| compound | symmetry | theory | remark | result |
|---|---|---|---|---|
| dilithium nickel tetrafluoride (Li₂NiF₄) | Imma | r2SCAN+U | - | net spin moment 0.00 μ_B/atom |
| Fe₂OCl₄ | Amm2 | r2SCAN+U | - | atomic volume 27.6 Å3/atom |
| Ag3Pd2Mo2Cl13 | P-1 | r2SCAN+U+rVV10 | - | largest atomic magnetic moment 2.12 μ_B; μ_0M_s 0.00 T; energy of the lowest non-ferromagnetic order relative to the ferromagnetic state -73 meV per magnetic atom |
| Ag5H2F12 | P21/c | r2SCAN meta-GGA | the magnetic order is undecided | net spin moment 0.05 μ_B/atom |
| Bi₂O₂(SeO₃) | Cc | r2SCAN+rVV10 | - | theoretical density 8.35 g/cc; atomization energy per atom 3.99 eV atom⁻¹ |
| LiY5Mo2O12 | Cm | r2SCAN+U | - | atomic volume 12.7 Å3/atom |
| MnCoRh₂ | Fm-3m | r2SCAN meta-GGA | - | atomic volume 13.4 Å3/atom |
| BaMn₂GeTe | I4mm | r2SCAN+rVV10 | - | theoretical density 5.79 g/cc; energy above the convex hull of competing phases 237 meV atom⁻¹; atomization energy per atom 3.88 eV atom⁻¹ |